First-principles data

At the HSE06 level, a missing Si atom close to the Si₃N₄/Si(111) heterointerface (4.6 Å deep on the Si side of interface 1, 4 Si bonds at the site) (remark: one site in one model; one charge is only metastable; a nearby site is lower; a lower state of another sort isn't counted; not converged with the cell's size; this method missed its lab check) shows a vertical level above valence band of Si (charge -1 to -2) of 1.47 eV, a relaxation energy after the vertical transition (charge -1 to -2) of 0.18 eV, a vertical level above valence band of Si (charge -2 to -1) of 0.94 eV, a relaxation energy after the vertical transition (charge -2 to -1) of 0.35 eV and a mass-weighted displacement ΔQ between the charge states (-1/-2) of 4.2 amu^½ Å.
According to HSE06, V_Si near the interface of HfO₂-capped SiO₂ on Si(110) (0.8 Å into the Si from interface 1, the upper (110) face of Si against SiO2, at a site bonded to 1 O + 3 Si) (remark: one site in one model; one charge is only metastable; includes a wider rearrangement of the stack; the carrier is trapped on other atoms nearby; this method missed its lab check) has a vertical level above valence band of Si (charge -1 to 0) of 1.12 eV, a relaxation energy after the vertical transition (charge -1 to 0) of 0.20 eV and a mass-weighted displacement ΔQ between the charge states (0/-1) of 2.5 amu^½ Å.
At the HSE06 level, H interstitial close to the Si(111)/SiO₂ interface (0.1 Å inside a-SiO₂ from interface 1, Si coordination number 2 (q = +1) and 1 (q = -1)) (remark: one site in one model; a metastable level; this method missed its lab check; includes rebonding) shows a vertical level above valence band of Si (charge 0 to +1) of -0.13 eV, a relaxation energy after the vertical transition (charge 0 to +1) of 0.84 eV and a mass-weighted displacement ΔQ between the charge states (+1/0) of 4.7 amu^½ Å.
At the HSE06 level, a missing Si atom close to the Si₂N₂O/Si(001) heterointerface (5.2 Å deep on the Si side of interface 1, 4 Si bonds at the site) (remark: one site in one model; one charge is only metastable; a nearby site is lower; a lower state of another sort isn't counted; this method missed its lab check) shows a vertical level above valence band of Si (charge +1 to 0) of 0.31 eV, a relaxation energy after the vertical transition (charge +1 to 0) of 0.53 eV and a mass-weighted displacement ΔQ between the charge states (+1/0) of 6.1 amu^½ Å.